Simulation summary

Calculations on WCoP (Pnma, no. 62) (r2SCAN-optimized geometry with lattice parameters b < a < c) with PBEsol + Boltzmann transport with a constant mean free path (remark: not checked against measurements) yield a transverse orbital magnetoresistance Δρ/ρ at Bλ = 100 T nm (averaged over three axes) of 2.3 %, a transverse orbital magnetoresistance Δρ/ρ at Bλ = 1000 T nm (averaged over three axes) of 51 %, an orbital LMR at B × MFP = 100 T nm (mean of three axes) of 1.1 % and an orbital LMR at B × MFP = 1000 T nm (mean of three axes) of 18 %.

Calculations on CaPtSn (Pnma, no. 62) (r2SCAN-optimized geometry with lattice parameters b < a < c) with HSE06 + Boltzmann transport with a constant mean free path (remark: not checked against measurements) yield a transverse orbital magnetoresistance Δρ/ρ at Bλ = 100 T nm (averaged over three axes) of 1.7 %, a transverse orbital magnetoresistance Δρ/ρ at Bλ = 1000 T nm (averaged over three axes) of 36 %, an orbital LMR at B × MFP = 100 T nm (mean of three axes) of 0.76 % and an orbital LMR at B × MFP = 1000 T nm (mean of three axes) of 14 %.

With LAK + Boltzmann transport with a constant mean free path, we obtain for filled beta-Mn-type Mo3Pt2N (r²SCAN geometry) (remark: not checked against measurements) a transverse orbital magnetoresistance Δρ/ρ at Bλ = 100 T nm (averaged over three axes) of 3.7 %, a transverse orbital magnetoresistance Δρ/ρ at Bλ = 1000 T nm (averaged over three axes) of 120 %, an orbital LMR at B × MFP = 100 T nm (mean of three axes) of 1.2 % and an orbital LMR at B × MFP = 1000 T nm (mean of three axes) of 18 %.

Calculations on Rh2As (Fm-3m, no. 225) (r²SCAN geometry) with r2SCAN + SOC + Boltzmann transport with a constant mean free path (remark: not checked against measurements) yield a transverse orbital magnetoresistance Δρ/ρ at Bλ = 100 T nm (averaged over three axes) of 0.27 %, a transverse orbital magnetoresistance Δρ/ρ at Bλ = 1000 T nm (averaged over three axes) of 14 %, an orbital LMR at B × MFP = 100 T nm (mean of three axes) of 0.064 % and an orbital LMR at B × MFP = 1000 T nm (mean of three axes) of 1.8 %.

Calculations on V5SiB2 (I4/mcm) (r2SCAN structure) with PBEsol + Boltzmann transport with a constant mean free path (remark: not checked against measurements) yield a transverse orbital magnetoresistance Δρ/ρ at Bλ = 100 T nm (averaged over three axes) of 2.1 %, a transverse orbital magnetoresistance Δρ/ρ at Bλ = 1000 T nm (averaged over three axes) of 52 %, an orbital LMR at B × MFP = 100 T nm (mean of three axes) of 0.67 % and an orbital LMR at B × MFP = 1000 T nm (mean of three axes) of 11 %.

With r2SCAN + Boltzmann transport with a constant mean free path, we obtain for Pd2As (Cmc21, no. 36) (r²SCAN geometry, a < c < b setting) (remark: not checked against measurements) a transverse orbital magnetoresistance Δρ/ρ at Bλ = 100 T nm (averaged over three axes) of 2.4 %, a transverse orbital magnetoresistance Δρ/ρ at Bλ = 1000 T nm (averaged over three axes) of 79 %, an orbital LMR at B × MFP = 100 T nm (mean of three axes) of 1.1 % and an orbital LMR at B × MFP = 1000 T nm (mean of three axes) of 21 %.

Calculations on Zr3Au2Al (Fd-3m, no. 227) (r²SCAN geometry) with LAK + Boltzmann transport with a constant mean free path (remark: not checked against measurements) yield a transverse orbital magnetoresistance Δρ/ρ at Bλ = 100 T nm (averaged over three axes) of 6.9 %, a transverse orbital magnetoresistance Δρ/ρ at Bλ = 1000 T nm (averaged over three axes) of 120 %, an orbital LMR at B × MFP = 100 T nm (mean of three axes) of 4.2 % and an orbital LMR at B × MFP = 1000 T nm (mean of three axes) of 49 %.

Calculations on ZrTe3 (P21/m, no. 11) (r2SCAN-optimized geometry with lattice parameters b < a < c) with r2SCAN + Boltzmann transport with a constant mean free path (remark: not checked against measurements; without dispersion, so weakly bound layers or chains may lie too far apart) yield a transverse orbital magnetoresistance Δρ/ρ at Bλ = 100 T nm (averaged over three axes) of 2.5 %, a transverse orbital magnetoresistance Δρ/ρ at Bλ = 1000 T nm (averaged over three axes) of 52 %, an orbital LMR at B × MFP = 100 T nm (mean of three axes) of 1.1 % and an orbital LMR at B × MFP = 1000 T nm (mean of three axes) of 13 %.